With HSE06 hybrid DFT, we obtain for Ba₂RuAlO₆ (space group #225) (+3% [110]/[001] shear strain) (remark: not the ground state; without LO-TO splitting) a highest Γ-point phonon frequency of 750 cm-1.